GeCrTe$_3$, 2D sheet, +4% in-plane biaxial strain / DFT-PBE / average nearest-neighbor distance ⟨d$_{NN}$⟩: 2.648 Å / thickness between the outermost atoms: 3.306 Å / d$_{min}$(Cr–first shell): 2.813 Å / longest Cr bond length in the first coordination shell: 2.813 Å
Ni$_2$PdPtGe$_4$ in Pm, [010] axis strained by -3.6%, remaining dimensions unchanged / DFT-PBEsol / average nearest-neighbor distance ⟨d$_{NN}$⟩: 2.388 Å / d$_{min}$(Pt–first shell): 2.391 Å / longest Pt bond length in the first coordination shell: 2.898 Å
dicobalt phosphide (Co$_2$P) in Fm-3m, biaxially strained by +2.25% in the (001) plane, cell otherwise fixed / DFT-PBEsol / average nearest-neighbor distance ⟨d$_{NN}$⟩: 2.240 Å / d$_{min}$(P–first shell): 2.240 Å / longest P bond length in the first coordination shell: 2.240 Å
Zn$_3$Cd$_2$MgSe$_6$ in P31m, [1-100] axis strained by +2.4%, remaining dimensions unchanged / DFT (LDA) / average nearest-neighbor distance ⟨d$_{NN}$⟩: 2.468 Å / d$_{min}$(Cd–first shell): 2.582 Å / longest Cd bond length in the first coordination shell: 2.612 Å